DFT results

CoP2Ti2 (space group P63/mmc); PBE; lattice constant a 3.764 Å; c lattice constant 11.17 Å